Calculated properties

Task: estimate the DFT (r2SCAN) result for amorphous Al0.5Hf0.5O1.07N0.46 on GaN (remark: a learned potential made the glass).
Answer: dielectric film density 6.771 g/cm³ and insulator ε_∞ 4.158

Q: What does hybrid DFT (HSE06) give for a film of Ga2AsP(100) [zincblende (110)] on GaAs(110) (remark: not checked against measurements)?
A: The hole barrier from Ga2AsP into GaAs is -0.23 eV and the electron barrier from GaAs into Ga2AsP is 0.20 eV.

Task: estimate the HSE06 with spin–orbit coupling result for Al0.5Ga0.5As0.25P0.75/Al0.0625Ga0.9375As0.1875P0.8125, strained to Al0.1875Ga0.8125P (001).
Answer: electron barrier from Al0.5Ga0.5As0.25P0.75 into Al0.0625Ga0.9375As0.1875P0.8125 0.262 eV, hole barrier from Al0.5Ga0.5As0.25P0.75 into Al0.0625Ga0.9375As0.1875P0.8125 -0.199 eV, calculated band gap E_g of Al0.5Ga0.5As0.25P0.75 1.993 eV and calculated band gap E_g of Al0.0625Ga0.9375As0.1875P0.8125 2.056 eV

Q: What does r²SCAN+rVV10 give for Ni(001) on ZrO2(−111) (baddeleyite structure)?
A: The interface distance d_int is 1.48 angstrom.

Task: estimate the r²SCAN+rVV10 result for orthorhombic BaTiO3(100) covered by DyCl3(001).
Answer: ideal work of separation 0.28 J/m2, minimum distance across the interface d_min 2.81 angstrom and interfacial dipole -0.45 eV

Task: estimate the r²SCAN+rVV10 result for BaTiF6(10-10) covered by Nb(100) (remark: this method failed a lab check: work of separation).
Answer: ideal work of separation 0.84 J/m2

Task: estimate the r²SCAN+rVV10 result for PrMg(110) covered by PrPt2(110).
Answer: ideal work of separation 2.94 J/m2, minimum distance across the interface d_min 2.61 angstrom and ΔΦ (PrPt2 relative to PrMg) 0.10 eV

Q: What does a dielectric-dependent hybrid with spin–orbit coupling give for KSb0.5Ta0.5O3/YLuO3, strained to KSb0.5Ta0.5O3 (001) (remark: this method failed a lab check: barrier for electrons)?
A: The electron barrier from KSb0.5Ta0.5O3 into YLuO3 is 1.955 eV.

Q: What does r²SCAN+rVV10 give for P-31c Ti6O(0001) on P-4m2 InGaSb2(100) [zincblende (110)] (remark: this method failed a lab check: work of separation)?
A: The ideal work of separation is 2.45 J/m2.

Q: What does dielectric-dependent PBE0 give for the WSe2 monolayer/a-Al2Hf2O7 interface (remark: a learned potential made the glass; this method failed its lab check)?
A: The calculated energy gap of the insulator is 6.642 eV.

Q: What does r²SCAN+rVV10 give for ZnSb2O6(100) covered by MoC(10-10)?
A: The minimum distance across the interface d_min is 1.28 angstrom and the interfacial dipole is -1.09 eV.

Q: What does r²SCAN+rVV10 with HSE06 band edges give for a film of InI(010) on La2O2S(0001)?
A: The hole barrier from InI into La2O2S is 1.36 eV and the electron barrier from La2O2S into InI is -1.30 eV.

Task: estimate the r²SCAN+rVV10 result for Bi3Se4(0001) covered by ThNi2(10-11).
Answer: ideal work of separation 2.22 J/m2, minimum distance across the interface d_min 2.31 angstrom and ΔΦ (ThNi2 relative to Bi3Se4) -1.34 eV

Q: What does r²SCAN+rVV10 give for Ru(10-11) covered by YScO3(110) (remark: this method missed its lab check)?
A: The film electronic permittivity (out-of-plane) is 4.36.

Q: What does r²SCAN+rVV10 give for Pna21 MgGeN2(100) on R-3m RbNdS2(10-11)?
A: The ideal work of separation is 1.06 J/m2, the minimum distance across the interface d_min is 2.30 angstrom and the interfacial dipole is 0.70 eV.

Task: estimate the r²SCAN with HSE06 band edges result for a Co3Hf/a-HfO2 stack (remark: a learned potential made the glass; doubtful).
Answer: Φ_Bp 4.054 eV